{"formula": "the 180° domain wall on (31-40) in wurtzite SiC", "case": "an IDB* with a kink every 3½ cells, whose step moves those kinks, at +4% biaxial strain across the polar axis", "xc": "r²SCAN+rVV10", "remark": "this method missed its lab check", "wall-normal expansion [pm]": 4}
{"formula": "the 180° domain wall on (11-20) in wurtzite AlN", "case": "the armchair inversion boundary, at +1% biaxial strain across the polar axis", "xc": "r²SCAN+rVV10", "remark": "this method missed its lab check", "wall-normal expansion [pm]": 4}